We ran DFT (r2SCAN) on the (112) Mg2PtSi2 surface (C2/m, monoclinic) and found that its surface energy γ is 1.10 J/m^2. When GeAs4Te7 (P-3m1, trigonal) is calculated with vdW-DF-cx, the cell volume per atom is 27.0 Å^3/atom. We ran DFT (r2SCAN) on CaSeO4 (I41/a, tetragonal) and found that its bulk modulus is 88 GPa. We ran Boltzmann equation in r²SCAN, with Al's mass set to 69.7 on chalcopyrite CuAlSe2 (I-42d) (temperature: 300, mass of: Al, mass: 69.7) and found that its average lattice thermal conductivity at 300 K (BTE, r2SCAN) with the atomic mass of one element changed is 7.09 W/(m K), its phonon thermal conductivity κph in the highest-κ direction at 300 K, from the Boltzmann equation with r2SCAN and a modified mass for one element is 7.67 W/(m K), its lowest directional κL at 300 K (r2SCAN, phonon BTE, mass of one element altered) is 6.80 W/(m K), its r2SCAN-BTE phonon thermal conductivity anisotropy factor (highest/lowest direction) at 300 K after changing the atomic mass of one element is 1.13, its orientationally averaged lattice thermal conductivity κl at 300 K with monoisotopic elements and mass substitution on one species (Peierls–Boltzmann equation, r2SCAN) is 7.13 W/(m K) and its mean relative phonon linewidth at 300 K (BTE, r2SCAN, one element's mass changed) is 1.78 %. When ZnNiSi2O6 (C2/c) is calculated with hybrid DFT (HSE06), the κ-weighted median phonon MFP (HSE06, BTE, 300 K) is 27.5 nm and the fraction of the scattering of heat-carrying phonons arising from four-phonon (4ph) processes in an HSE06 Boltzmann transport calculation at 300 K is 7.7 %. When BiCo2O6 (P-31m, trigonal) is calculated with hybrid DFT (HSE06), the ΔEf is -0.85 eV/atom. We ran PBEsol, with HSE06's band energies on CdZnSi2P4 (I-4, tetragonal) and found that its acoustic-phonon resistivity share ρac/ρ for electrons (nearest 5%) is 25 %, its electron transport relaxation time τe is 110 fs, its best-axis electron mobility from a full-matrix-element calculation is 600 cm² V⁻¹ s⁻¹, its abs(S) at ne = 10¹⁸ cm⁻³ (same model) is 340 uV/K, its m*_DOS (electrons, HSE06 bands) is 0.46 m₀ and its μe ⊥ c (tetragonal, trigonal or hexagonal) is 590 cm² V⁻¹ s⁻¹. When the (01-12) YCr(BO3)2 surface (R-3, rhombohedral) is calculated with r²SCAN+U, the surface energy γ is 1.20 J/m^2.